{"compound": "Ru2As3P", "space_group": "#6", "system": "+2.4% biaxial strain in the (001) plane", "method": "LDA", "calculated VBM–CBM gap [eV]": 0.29}
{"compound": "Mn4FeIr3", "space_group": "#139", "method": "BLYP+SOC", "calculated VBM–CBM gap [eV]": 0.00}
{"compound": "CrPt3", "space_group": "P63/mmc", "method": "PBEsol+DMFT", "calculated VBM–CBM gap [eV]": 0.00}
{"compound": "Cu2NbVO6", "space_group": "#146", "system": "-4.5% uniaxial strain along [0001], other dimensions held", "method": "mBJ", "calculated VBM–CBM gap [eV]": 0.61}
{"compound": "PbTiSe3", "space_group": "#221", "method": "HSE06", "calculated VBM–CBM gap [eV]": 0.00}
{"compound": "Ti2S3Se", "space_group": "#156", "method": "LDA", "calculated VBM–CBM gap [eV]": 0.00}
{"compound": "Mn6SiGeC2", "space_group": "I-42m", "system": "+1% biaxial strain in the (001) plane", "method": "r²SCAN+rVV10", "calculated VBM–CBM gap [eV]": 0.00}
{"compound": "HgMg2SeTe2", "space_group": "#21", "method": "r²SCAN+SOC", "calculated VBM–CBM gap [eV]": 0.67}